V3MoCr2 (space group P4/mmm) by r²SCAN with spin–orbit coupling -> magnetocrystalline anisotropy energy per unit volume -0.15 MJ/m³, magnetic anisotropy energy (MAE) -0.015 meV per magnetic atom